(111) face of bare nickel, ordered monolayer of the carboxylic acid C12H25NO2 (R-COOH → RCOO* + ½ H2, R = 11-aminoundecyl), 5.5 molecules per square nanometre, with 2 in the computational cell
functional: BEEF-vdW on rev-vdW-DF2 geometries
remark: not checked against measurements; uncertain by about 0.2 μB
change in the ferromagnetic slab's spin moment on coating: 0.2 μB per molecule